Simulation summary

Al₂Se₃ (space group Imm2, No. 44) by HSE06 => calculated smallest valence-to-conduction band gap at the same k-point 2.510 eV, hole effective mass (harmonic mean over directions) 0.877 m0; vs observed: Al2Se3 (defect wurtzite, P63mc): band gap = 3.1 eV (300 K)
BaSr3Hf4O12 (space group Amm2) by SG4 => calculated smallest valence-to-conduction band gap at the same k-point 3.963 eV
ordered Hf₀.₅Zr₀.₅O₂ (space group I4₁/a, No. 88), +0.5% equibiaxial strain in (001) by r²SCAN => calculated smallest valence-to-conduction band gap at the same k-point 4.862 eV
F₁₁O₅Sb₇ (space group C2, No. 5), at 7.5 gigapascals by HSE06 => calculated smallest valence-to-conduction band gap at the same k-point 4.941 eV